| formula | space group | theory | bulk modulus [GPa] |
|---|---|---|---|
| rhombohedral Ba8CeSnIr4O24 | R-3m | r²SCAN | 111 |
| orthorhombic Cr6Co3NiSi2C2 | Pmm2 | r²SCAN | 159 |